{"formula": "As₂LuNi₄", "sg": "P4₂/mnm", "xc": "DFT (r2SCAN)", "shortest Ni–As bond length [Å]": 2.36, "shortest Lu–As bond length [Å]": 2.85}
{"formula": "In₂Pt₃Sr", "sg": "P6/mmm", "xc": "DFT (r2SCAN)", "shortest Pt–In bond length [Å]": 2.72, "shortest Sr–In bond length [Å]": 3.36}
{"formula": "CaO₃Te", "sg": "P2₁/c", "xc": "DFT (r2SCAN)", "shortest Te–O bond length [Å]": 1.85, "shortest Ca–O bond length [Å]": 2.22}
{"formula": "SrMg5Si2", "sg": "Immm", "xc": "DFT (r2SCAN)", "shortest Mg–Si bond length [Å]": 2.72, "shortest Sr–Si bond length [Å]": 3.37}
{"formula": "FeMgSb₆", "sg": "C2/m", "xc": "r²SCAN+rVV10", "shortest Fe–Sb bond length [Å]": 2.58, "shortest Mg–Sb bond length [Å]": 2.83}
{"formula": "Au₆Ba₂BiCu", "sg": "C2/m", "xc": "DFT (r2SCAN)", "shortest Cu–Au bond length [Å]": 2.56, "shortest Au–Bi bond length [Å]": 2.95, "shortest Ba–Au bond length [Å]": 3.34}
{"formula": "Ba3Sr2Au4", "sg": "C2/m", "xc": "DFT (r2SCAN)", "shortest Sr–Au bond length [Å]": 3.11, "shortest Ba–Au bond length [Å]": 3.29}
{"formula": "AsHO₃", "sg": "P2₁/c", "xc": "r²SCAN+rVV10", "shortest H–O bond length [Å]": 0.99, "shortest As–O bond length [Å]": 1.71}
{"formula": "In₃Sn", "sg": "Immm", "xc": "DFT (r2SCAN)", "shortest In–Sn bond length [Å]": 3.25}
{"formula": "PbIn2Br6", "sg": "R3", "xc": "r²SCAN+rVV10", "shortest In–Br bond length [Å]": 2.65, "shortest Pb–Br bond length [Å]": 2.99}
{"formula": "SrMg3Cu", "sg": "Pm-3m", "xc": "DFT (r2SCAN)", "shortest Mg–Cu bond length [Å]": 2.52, "shortest Sr–Mg bond length [Å]": 3.57}
{"formula": "Se₂SnSr", "sg": "Pmn2₁", "xc": "r²SCAN+rVV10", "shortest Sn–Se bond length [Å]": 2.86, "shortest Sr–Se bond length [Å]": 3.07}
{"formula": "CsAgCuCl4", "sg": "P21/m", "xc": "r²SCAN+U+rVV10", "shortest Cu–Cl bond length [Å]": 2.19, "shortest Ag–Cl bond length [Å]": 2.51, "shortest Cs–Cl bond length [Å]": 3.29}
{"formula": "Co₁₉Cu₅O₃₂", "sg": "Cm", "xc": "r²SCAN+U", "shortest Co–O bond length [Å]": 1.89, "shortest Cu–O bond length [Å]": 1.92}
{"formula": "Bi₂OSr₃", "sg": "Pbam", "xc": "r²SCAN+rVV10", "shortest Sr–O bond length [Å]": 2.36, "closest Bi–Bi contact distance [Å]": 3.02}
{"formula": "Au₄In₃Y₂", "sg": "P3̄m1", "xc": "DFT (r2SCAN)", "shortest Au–In bond length [Å]": 2.91, "shortest Y–Au bond length [Å]": 2.95}